Within HSE, monoclinic LiCaLaWO$_6$ (P2$_1$) is found to have a theoretical band gap E$_g$ of 4.80 eV.